First-principles data

With harmonic transition-state theory on r2SCAN+rVV10//rev-vdW-DF2, we obtain for Al(C2H5)3Br_ad → Al(C2H5)3_ad + Br_ad on Al-terminated γ-TiAl (110) (remark: the same calculation in rev-vdW-DF2 missed its lab check on barriers; the slab's lower magnetic state isn't used) a log10 of the forward rate constant in s⁻¹ (200 °C) of 7.5, a log10 of the forward rate constant in s⁻¹ (300 °C) of 8.5, a log10 of the forward rate constant in s⁻¹ (400 °C) of 9.2 and a log10 of the backward rate constant in s⁻¹ (300 °C, per site at unit coverages) of 7.4.
With harmonic transition-state theory on r2SCAN+rVV10//rev-vdW-DF2, we obtain for the reaction Ir(CH2CHCH)(CO)3* → Ir(CO)3* + CH2CHCH* on Al/Ir-terminated IrAl(110) (remark: the same calculation in rev-vdW-DF2 missed its lab check on barriers) a log10 of the forward rate constant in s⁻¹ (200 °C) of 8.1, a log10 of the forward rate constant in s⁻¹ (300 °C) of 8.8, a log10 of the forward rate constant in s⁻¹ (400 °C) of 9.2 and a log10 of the backward rate constant in s⁻¹ (300 °C, per site at unit coverages) of 5.6.